DFT results

Crystal & Symmetry & Case & Method & Remark & Density of states within about 0.4 eV of the Fermi level [states/eV per atom] \\
\hline
Zr3NbO8 & Pmmm & - & LDA & doubtful & 0.327 \\
tin selenide & Pnma, #62 & with the lattice vectors of GeSe & LDA & - & 0.095 \\
ZrP5 & Cmcm & - & PBE+D3(BJ) & - & 0.364 \\
ordered Sn$_{1.5}$Ge$_{0.5}$C & P3m1, #156 & - & LDA & - & 0.199 \\
Ta2Si2CGe3 & Cmm2 & at 12 GPa & r2SCAN & - & 0.365 \\
Nb$_{6}$CN$_{5}$ & C2/m, #12 & - & PBEsol & doubtful: the cells may differ in a second way, such as a distortion that only some of them made, so their differences needn't come from the stated change & 0.383 \\
Ti$_{4}$Co$_{7}$Si$_{6}$ & Im$\bar{3}$m, #229 & with the lattice vectors of Ti$_{4}$Co$_{7}$Ge$_{6}$ & AM05 & - & 0.519 \\
InVTe$_{4}$ & P2$_{1}$/m, #11 & without spin polarization & LDA & - & 0.769 \\